Simulation summary

1. SnZrS4 in P-4m2: DFT (PBEsol) E_f -0.97 eV atom⁻¹
2. ordered Cd0.5Zn0.5S0.5Se0.5 in P63mc, at the lattice parameters of MgZnSSe: HSE06 hybrid DFT E_onset (α = 10 μm⁻¹) 4.008 eV, R at 589 nm 17.21 %, real refractive index (589 nm) 2.418, extinction coefficient κ (λ = 589 nm) 0.000, real refractive index (193 nm) 2.679, extinction coefficient κ (λ = 193 nm) 1.282
3. PdIn in Pm-3m, +3% biaxial strain in the (111) plane: HSE06 hybrid DFT (remark: doubtful) mean Fermi velocity ⟨v_F⟩ 13.64 10⁵ m/s, strain energy 16.96 meV/atom
4. Sc3CoIn2 in P4/mmm, at 15 GPa: WC calculated electronic band gap 0.00 eV
5. NbVGe2 in P-6m2, under an applied pressure of 5 GPa: DFT-LDA electronic density of states near the Fermi level (within about 0.2 eV) 1.054 states/eV per atom, mean Fermi velocity ⟨v_F⟩ 2.328 10⁵ m/s, spin polarization P close to the Fermi level 50.52 %, highest spin magnetic moment among all atomic sites 1.480 μ_B
6. Pt2YGe2 in I4/mmm: DFT (PBEsol) electronic density of states near the Fermi level (within about 0.2 eV) 0.548 states/eV per atom
7. Mn2PbHgTe4 in C2/m, at the lattice parameters of HgPbZn2Te4: HSE06 hybrid DFT net spin moment 1.22 μB per atom
8. SnCdSTe in R3m, at the lattice parameters of PbSnSTe: HSE06 hybrid DFT calculated electronic band gap 0.58 eV
9. ordered Hf0.75Ti0.25Se1.25Te0.75 in P3m1: PBEsol+DMFT maximum long-time d-shell magnetic moment in the paramagnetic phase 0.093 μ_B, instantaneous d-shell moment (maximum over sites) 1.494 μ_B, ratio of the quasiparticle effective mass to the band mass 1.084
10. USn in R-3m, +2.4% uniaxial strain along [0001]: DFT (PBEsol) net spin moment 1.06 μB per atom
11. AlCoRuTa in Pmmm: r2SCAN meta-GGA calculated electronic band gap 0.00 eV
12. Cd3PbSe3Te in Pmm2: DFT (PBEsol) calculated electronic band gap 1.19 eV
13. Sc2S3 in Fddd, under biaxial strain of +2.4% in the (001) plane: DFT (PBEsol) average volume per atom 21.3 Å³/atom
14. ordered LiGaSe1.75Te0.25 in P3m1: DFT-LDA (remark: doubtful: it includes the strain energy of another functional's geometry) E_f -0.53 eV atom⁻¹
15. CsIBr2 in P63/mmc: r2SCAN meta-GGA average volume per atom 61.8 Å³/atom
16. MnP-type WP: vdW-DF-cx electronic density of states near the Fermi level (within about 0.2 eV) 0.401 states/eV per atom